We ran r²SCAN fit to orders, mean field on K2HgPdF6 (P21/c) (transition: Néel) and found that its mean-field Néel temperature by the fit to orders is 69 K.
We ran r2SCAN meta-GGA on U4BC3 (C2/m) and found that its energy of formation is -0.17 eV per atom.
When RhTiP (Pnma) (no spin) is calculated with r2SCAN meta-GGA, the volume is 13.7 Å³ per atom.
When GdBrCl (P3m1) is calculated with r²SCAN+rVV10, the volume is 27.8 Å³ per atom.